Computed values

Crystal  Space group  System  Theory  Remark  Conduction band minimum below the vacuum level [eV]  measured
Zn2Fe3RhO8  R-3m  (01-12) surface, ending in half a plane of Zn over Fe2O4, from the bulk band edges  HSE  -  3.6  -
MnGeS4(100) slab  C2/m, monoclinic  terminated by 2 S, with MnGe beneath, from the bulk band edges  r²SCAN+rVV10  -  6.0  -
SrAs  P-62m  (11-20) surface, ending in Sr over 2 Sr and 6 As, from the bulk band edges  HSE  -  1.3  -
LiCoF4(010) slab  P2_1/c, monoclinic  F-terminated, with F and LiCo beneath, from the bulk band edges  r²SCAN+U  -  7.1  -
Sc2Te3  Immm  (010) surface, ending in Sc2Te3 over Sc2Te3, from the bulk band edges  HSE  -  4.3  -
NaPr2IrO6  P21/c  (001) surface, ending in 0.5 O (out of 2 O) over PrO, PrO, 2 O, NaIr, 2 O, PrO, PrO, 2 O and NaIr, from the bulk band edges  r²SCAN  4f levels left out  4.3  -
C12H16CaK2N12O16  C2/m  (11-1) surface, ending in H over O, from the bulk band edges  HSE  -  1.4  -
Na2NbO2(AsO4)  C2/c, monoclinic  (001)-oriented surface, terminated by a half layer of Na, with O beneath, from the bulk band edges  r²SCAN  -  3.5  -
Ti2Pt2GaBi(112) slab  I-42d, tetragonal  terminated by a half layer of Ti, with GaBi beneath, from the bulk band edges  r²SCAN  -  3.2  -
Cd2GeP4  Pnma  (001) surface, ending in 2 P over 2 Cd, from the bulk band edges  HSE  -  3.9  -
monazite cerium orthophosphate(001) slab  -  O-terminated, with 2 O beneath, from the bulk band edges  HSE  -  2.1  -
RbNdW2O8(110) slab  C2/c, monoclinic  O-terminated, with 2 O beneath, from the bulk band edges  r²SCAN  4f levels left out  3.3  -
Ge7Si9  Pm  (100) surface, ending in Ge2Si2 over Ge2Si2, Ge2Si2 and GeSi3, from the bulk band edges  r²SCAN  -  4.1  -
C9H6CoN6O2(100) slab  C2/m, monoclinic  N-terminated, with N beneath, from the bulk band edges  r²SCAN+rVV10  -  3.8  -
CdZnSe2(11-3) slab  Cm, monoclinic  CdZnSe2-terminated, with CdZnSe2 beneath, from the bulk band edges  r²SCAN+rVV10  -  4.6  -
Cs2CrH4F10(011) slab  P2_1/c, monoclinic  terminated by HF (out of CsH2F), with HF2, CsH (out of CsH2F) and F beneath, from the bulk band edges  HSE  -  6.2  -
alpha-gallium(III) phosphate(10-11) slab  P3_121, trigonal  terminated by a half layer of Ga, with GaO beneath, from the bulk band edges  HSE  -  3.4  -
vacancy-ordered double perovskite rubidium hexabromopalladate(IV)  Fm-3m, cubic  (111)-oriented surface, RbBr3-terminated, with Pd beneath, from the bulk band edges  r²SCAN+rVV10  -  5.8  -
BaSrMgAsP  Cmc21  (100) surface, ending in BaSrMgAsP over BaSrMgAsP, from the bulk band edges  r²SCAN+rVV10  -  2.6  -
stannite Ag2CdSnS4(102) slab  -  Ag2CdSnS4-terminated, with Ag2CdSnS4 beneath, from the bulk band edges  r²SCAN+rVV10  -  5.3  -
K2SeBr6  P4/mnc  (101) surface, ending in Br over KBr, from the bulk band edges  HSE  -  4.3  -
tin(II) sulfate(101) slab  Pnma, orthorhombic  terminated by a half layer of Sn, with 2 O beneath, from the bulk band edges  r²SCAN+rVV10  -  2.2  -
CoSbS  P213  (110) surface, ending in half a plane of S over Co, from the bulk band edges  HSE  -  4.1  -
chalcopyrite CuGaSe2  I-42d  (110) surface, ending in CuGaSe2 over CuGaSe2, from the bulk band edges  HSE  -  4.3  CuGaSe2 (I-42d): electron affinity 4 eV